Simulation summary

compound	space group	theory	remark	energy of mixing from SiS2 and SiTe2 in the Ibam structure [meV/atom]
SiTeS	Ima2, orthorhombic	DFT (LDA)	doubtful: the cell and its end members may not have kept one structure	33.27